crystal	symmetry	case	method	remark	result
Au1 Mn3 Nb2	P63/mmc	-	r²SCAN	-	C33 366.9 GPa; C44 84.54 GPa; Voigt-Reuss-Hill Poisson ratio ν_VRH 0.321; aggregate compressional wave velocity V_P 5.882 km s⁻¹; speed of sound (shear waves, polycrystal) 3.017 km s⁻¹; elastic Debye temperature θ_D 417.3 K
Lu3Ru2Al	P4/mmm	-3.6% biaxial strain in the (001) plane	GGA-PBEsol	-	mean atomic volume 18.4 Å³/atom
γ-MoC	P-6m2	+0.75% biaxial strain in the (0001) plane	DFT-LDA	-	electronic density of states near the Fermi level (within about 0.2 eV) 0.211 states/eV per atom; Fermi velocity averaged over the Fermi surface 5.782 10⁵ m/s; strain energy per atom 2.695 meV/atom; half-trace of the in-plane stress tensor (compression negative) 6.079 GPa
CaHgGe	P4/nmm	-	SCAN	doubtful: it includes the strain energy of another functional's geometry	relative energy vs. the P63/mmc polymorph 131.6 meV/atom
Fe2Pt3Cu2	C2/m	-	MACE-MPA-0 (machine-learned potential)	without LO-TO splitting	top zone-centre optical mode 207 cm^-1
Ag2 Ce1 N2	P-3m1	+2.4% biaxial strain in the (0001) plane	HSEsol	-	computed E_g (direct) 1.090 eV
Cr1 N4 Ti1 V2	Imma	Imma order with 62% unlike pairs	SOGGA	doubtful: it includes the strain energy of another functional's geometry	formation energy from the elements -1.24 eV per atom
SrAg2GeS2Se2	P1	-1% biaxial strain in the (010) plane	HSE	-	computed E_g (direct) 1.202 eV; strain energy per atom 0.776 meV/atom; half-trace of the in-plane stress tensor (compression negative) -0.503 GPa
Ag4SiGeS6	P1	-	PET-OMat-S (machine-learned potential)	-	formation energy from the elements -0.30 eV per atom
Ga1 Ni1 S8 W4	F-43m	-	r²SCAN	-	formation energy from the elements -0.73 eV per atom
ordered Cs0.5K0.5O	C2/c	-	SevenNet-l3i5 (machine-learned potential)	-	bulk elastic modulus 24 GPa
C7H8S	P21	+1.2% biaxial strain in the (010) plane	SCC-DFTB+LJ (tight binding)	doubtful	conduction-band effective mass 8.39 m_e
Sn2Te2Se	Cmc21	-	SevenNet-l3i5 (machine-learned potential)	-	formation energy from the elements -0.28 eV per atom
Al1 C3 Hf1 Ta2	R3m	-	PET-OMat-S (machine-learned potential)	-	mean atomic volume 12.5 Å³/atom
C2H4N2Se2	P21/c	at 2 GPa	r²SCAN+D3(BJ)	-	mean atomic volume 11.9 Å³/atom
URuGa5	P4/mmm	-	GGA-PBEsol	not the ground state	electronic density of states near the Fermi level (within about 0.2 eV) 0.836 states/eV per atom; electron spin polarization in an energy window around E_F 6.15 %; maximum site-projected spin moment 1.308 μB
ordered Mg0.375Hg0.125Zn0.5Se	P3m1	-	HSE	-	mean atomic volume 25.1 Å³/atom
Cd6TiO8	Fm-3m	at 2 GPa	GLLB-SC	doubtful: the differences between the cells may be largely numerical noise or rounding	conduction-band effective mass 0.26 m_e
Li2 Mg1 S4 Sn1	I-42m	-	PET-OMAD-S (machine-learned potential)	-	formation energy from the elements -1.06 eV per atom
MgZr3Pt2	P4/mmm	-	GGA-PBEsol	-	C33 139.0 GPa; C44 38.26 GPa; Voigt-Reuss-Hill Poisson ratio ν_VRH 0.397; aggregate compressional wave velocity V_P 4.044 km s⁻¹; speed of sound (shear waves, polycrystal) 1.670 km s⁻¹; elastic Debye temperature θ_D 211.2 K
TiPdAu6	C2/m	+1% uniaxial strain along [100]	r²SCAN	-	mean atomic volume 16.9 Å³/atom
Cs1 I3 Pb1	Cmcm	-0.8% biaxial strain in the (001) plane	HSE	-	computed energy gap 3.09 eV
Ga5 Mg1 Pt4	Cm	+2% uniaxial strain along [001], other dimensions held	CHGNet 0.3.0 (machine-learned potential)	-	strain energy per atom 2.737 meV/atom; longitudinal stress in uniaxial tension (+) or compression (−) 2.449 GPa
Nb1 O14 Sb3 Sr4	Cm	+2% biaxial strain in the (001) plane	r²SCAN	-	mean atomic volume 14.4 Å³/atom